First-principles data

At the r2SCAN with half a core hole level, an O atom (neighbours Ga at 1.90 Å (which has 5 O), Zn at 1.99 Å (4 O), Zn at 2.03 Å (4 O), In at 2.61 Å (6 O)) in amorphous In-Ga-Zn-O (In:Ga:Zn = 2:1:3) (melt-quench model no. 1, without defects, 1 eV smearing, energy calibration from the experimental ZnO peak position) (remark: not checked against measurements; a learned potential made the glass) shows an O K-edge XAS peak cross-section (1st of 3 peaks) of 1.25 Mb, a peak absorption cross section at the oxygen K edge (2nd peak out of 3) of 1.01 Mb and a maximum cross-section of the 3rd of 3 peaks in the O K-edge absorption spectrum of 0.46 Mb.